Simulation summary

formula, space group, system, functional, "distance from the Be atom to its nearest neighbour, O (charge +4) [Å]", displacement of the Be atom from the lattice site (charge +4) [Å], "distance from the Be atom to its nearest neighbour, O (charge +3) [Å]", displacement of the Be atom from the lattice site (charge +3) [Å], "distance from the Be atom to its nearest neighbour, O (charge +2) [Å]", displacement of the Be atom from the lattice site (charge +2) [Å]
α-quartz GeO2, P3121, Be at the Ge position, DD-RSH-CAM, 1.65, 2.60, 1.48, 2.53, 1.43, 0.70